First-principles data

* B2 YIr(110) (Pm-3m), slab: large: RPBE E_ads of NH3 (RPBE) -0.60 eV